According to DFT-r2SCAN, the point defect Ti_i in amorphous Ge33.33O66.67 (at.%) (mean of the sampled sites, EF = Ev, relative to elemental Ti in the ω phase) (remark: the same calculation in HSE06 failed its lab check; a learned potential made the glass) has a defect formation enthalpy in charge state +2 of -6.32 eV. At the r2SCAN+rVV10 level, CdI2-type silicon(IV) sulfide shows a 1D u_rms(Si) at 0 K of 0.048 Å and a 1D u_rms(S) at 0 K of 0.047 Å. At the r2SCAN with spin–orbit coupling level, tetragonal Ir3NbV2 [P4/mmm] shows a MAE/V of 1.41 MJ/m³, a magnetocrystalline anisotropy energy of 0.38 meV per magnetic atom, an anisotropy field Ba of 16 T, a hardness parameter κ of 5.91 and a theoretical maximum energy product of 10 kJ/m³. According to DFT-r2SCAN, amorphous Ti48Ni37Zr15 (remark: a learned potential made the glass; the density missed its lab check) has a modulus of elasticity of 87.344 GPa, a mean coordination by solid-angle shells of 12.407 and a mean bond length by solid-angle shells of 2.807 Å.